First-principles data

formula & case & method & remark & electron energy at the peak of the ionisation cross section [eV] \\
\hline
gaseous NCO & name: the neutral radical of the isocyanato ligand & binary-encounter-Bethe (BEB) theory on Hartree-Fock orbitals with an ωB97M-V threshold & not checked against measurements & 98 \\
gaseous SnF3Cl & name: chlorotrifluorotin & binary-encounter-Bethe (BEB) theory on Hartree-Fock orbitals with an ωB97M-V threshold & not checked against measurements & 97 \\
gaseous GeHFCl2 & name: dichlorofluorogermane & binary-encounter-Bethe (BEB) theory on Hartree-Fock orbitals with an ωB97M-V threshold & not checked against measurements & 78 \\
gaseous C3H8 & name: propane & binary-encounter-Bethe (BEB) theory on Hartree-Fock orbitals with an ωB97M-V threshold & not checked against measurements; its ionization threshold is unsure & 75 \\
gaseous CHF2CHF & name: 1,2,2-trifluoroethyl radical & binary-encounter-Bethe (BEB) theory on Hartree-Fock orbitals with an ωB97M-V threshold & not checked against measurements & 112 \\
gaseous GeOCl & name: chlorooxogermanium & binary-encounter-Bethe (BEB) theory on Hartree-Fock orbitals with an ωB97M-V threshold & not checked against measurements; its ionization threshold is unsure & 73 \\
gaseous Ge(O)H2 & name: dihydridooxogermanium & binary-encounter-Bethe (BEB) theory on Hartree-Fock orbitals with an ωB97M-V threshold & not checked against measurements & 72 \\
gaseous Si2HCl5 & name: pentachlorodisilane & binary-encounter-Bethe (BEB) theory on Hartree-Fock orbitals with an ωB97M-V threshold & not checked against measurements & 70 \\
gaseous CF3OCHF2 & name: difluoromethyl trifluoromethyl ether & binary-encounter-Bethe (BEB) theory on Hartree-Fock orbitals with an ωB97M-V threshold & not checked against measurements & 125 \\
gaseous SiF2 & name: silicon difluoride & binary-encounter-Bethe (BEB) theory on Hartree-Fock orbitals with an ωB97M-V threshold & not checked against measurements & 96 \\
gaseous iPr & name: isopropyl radical & binary-encounter-Bethe (BEB) theory on Hartree-Fock orbitals with an ωB97M-V threshold & not checked against measurements & 74 \\
gaseous CF2 & name: difluorocarbene & binary-encounter-Bethe (BEB) theory on Hartree-Fock orbitals with an ωB97M-V threshold & not checked against measurements & 116 \\
gaseous i-C4H10 & name: isobutane & binary-encounter-Bethe (BEB) theory on Hartree-Fock orbitals with an ωB97M-V threshold & not checked against measurements & 75 \\
gaseous SF4 & name: sulfur tetrafluoride & binary-encounter-Bethe (BEB) theory on Hartree-Fock orbitals with an ωB97M-V threshold & not checked against measurements & 122 \\
gaseous C3H6 & name: propene & binary-encounter-Bethe (BEB) theory on Hartree-Fock orbitals with an ωB97M-V threshold & not checked against measurements & 74 \\
gaseous iPr-fmd & name: the neutral radical of the N,N'-diisopropylformamidinato ligand & binary-encounter-Bethe (BEB) theory on Hartree-Fock orbitals with an ωB97M-V threshold & not checked against measurements & 79 \\